| formula | space group | system | functional | largest paramagnetic-state d-shell local moment at long times [μ_B] | largest instantaneous d-electron local moment [μ_B] |
|---|---|---|---|---|---|
| NiSiO3 (nickel metasilicate) | R-3 | -1.5% uniaxial strain parallel to [0001] | PBEsol+DMFT | 1.881 | 1.912 |